{"compound": "Sn₃TlSrCs₃", "space_group": "Cmc2₁", "method": "DFT (r2SCAN)", "formation energy per atom [eV/atom]": -0.4}
{"compound": "Ti₂Hf₇P", "space_group": "P6̄m2", "method": "DFT (r2SCAN)", "formation energy per atom [eV/atom]": -0.2}
{"compound": "IrKF₆", "space_group": "P4₂/m", "method": "DFT (r2SCAN)", "formation energy per atom [eV/atom]": -2.1}
{"compound": "Tl2MnSnTe4", "space_group": "I-42m", "method": "hybrid DFT (HSE06)", "theoretical minimum direct energy gap [eV]": 0.95}
{"compound": "Cu₃Sc₃Sb₄", "space_group": "I4̄3d", "method": "the Wannier-Mott model (on r2SCAN's masses and permittivity)", "theoretical exciton binding energy included in the optical gap [eV]": 0.01}
{"compound": "Cu3PS4", "space_group": "Pmn21", "method": "r2SCANh", "theoretical minimum direct energy gap [eV]": 2.28, "theoretical density [g/cm^3]": 4.22, "energy relative to the most stable decomposition products [meV/atom]": -95}
{"compound": "Y₂O₃", "space_group": "R3̄c", "method": "DFT (PBE)", "theoretical density [g/cm^3]": 5.07, "cohesive energy (E_coh) [eV/atom]": 7.07, "experimental value": "Y2O3 (Ia-3): cohesive energy = 7.257 eV per atom (heats of formation); Y2O3 (cubic, Ia-3): density = 5.03 g/cm³ (theoretical density)"}
{"compound": "Ru₄SrO₈", "space_group": "I4/m", "method": "DFT (r2SCAN)", "maximum magnetic moment on an individual atom [μ_B]": 0.20, "saturation magnetisation μ_0M_s [T]": 0.11, "magnitude of the spin polarization at the Fermi level [%]": 7, "energy change from FM to the most stable non-FM ordering [meV per magnetic atom]": 4}
{"compound": "NbNBr", "space_group": "Pmmn", "method": "DFT (r2SCAN)", "volume per atom [Å3/atom]": 20}
{"compound": "Ti₅ScTe₂", "space_group": "P4̄m2", "method": "DFT (PBE)", "net magnetic moment μ [Bohr magnetons per atom]": 0.0}
{"compound": "KFeC₂N₂", "space_group": "C2/m", "method": "DFT (r2SCAN)", "maximum magnetic moment on an individual atom [μ_B]": 2.64, "saturation magnetisation μ_0M_s [T]": 0.00, "energy change from FM to the most stable non-FM ordering [meV per magnetic atom]": -32}
{"compound": "TiVB₂O₆", "space_group": "R3̄", "method": "DFT (r2SCAN)", "theoretical density [g/cm^3]": 3.91, "energy relative to the most stable decomposition products [meV/atom]": -2, "cohesive energy (E_coh) [eV/atom]": 6.64}